DFT results

We ran r2SCAN+rVV10 on β-Si₃N₄(10-10) with 4.5 × 10¹⁴ H atoms/cm² adsorbed on the previously clean surface (1.32 nm² cell) (remark: a rebuilt layer, which a real surface needn't reach; from a provisional projection) and found that its avg. ICOHP (N–Si back bonds, intact), before modification, surface N binding 1 added H is -10.63 eV and its average N-Si back-bond ICOHP after surface modification (unbroken bonds, surface N with 1 added H) is -8.60 eV.